r2SCAN+rVV10 run on hexagonal NbHgTe2 (P-6m2) finished: density = 7.98 g/cm³, energy above the lowest-energy combination of other phases = 42 meV/atom, E_coh per atom = 3.50 eV per atom, density of states at the Fermi level = 0.28 per eV per atom
r2SCAN+D3 run on HfS3 (P21/m) finished: density = 5.59 g/cm³; vs measured: density 5.7 g/cm³
r2SCAN+rVV10 run on orthorhombic SrNaSb (Pnma) finished: density = 4.08 g/cm³, energy above the lowest-energy combination of other phases = 7 meV/atom, E_coh per atom = 2.98 eV per atom
r²SCAN run on orthorhombic VNbO5 (Cmcm) finished: density = 3.17 g/cm³, energy above the lowest-energy combination of other phases = -36 meV/atom, E_coh per atom = 6.33 eV per atom
r²SCAN run on rhombohedral Nb3LiP4 (R3m) finished: density = 5.17 g/cm³, energy above the lowest-energy combination of other phases = 131 meV/atom, E_coh per atom = 5.15 eV per atom, density of states at the Fermi level = 0.60 per eV per atom
r2SCAN+rVV10 run on cubic AgK3O (Pm-3m) finished: density = 2.77 g/cm³, energy above the lowest-energy combination of other phases = 94 meV/atom, E_coh per atom = 2.39 eV per atom
r²SCAN run on TiMoGe (P4/nmm) finished: density = 7.50 g/cm³, energy above the lowest-energy combination of other phases = 81 meV/atom, E_coh per atom = 5.16 eV per atom, density of states at the Fermi level = 0.69 per eV per atom
r2SCAN+rVV10 run on monoclinic LiAlI4 (lithium aluminum iodide) (Pc) finished: density = 3.92 g/cm³, energy above the lowest-energy combination of other phases = 8 meV/atom, E_coh per atom = 2.84 eV per atom